formula & symmetry & method & shear modulus μ [GPa] & Young's modulus (Y) [GPa] \\
\hline
Pd$_{3}$Zn$_{2}$ & Cmmm & r2SCAN meta-GGA & 40 & 112 \\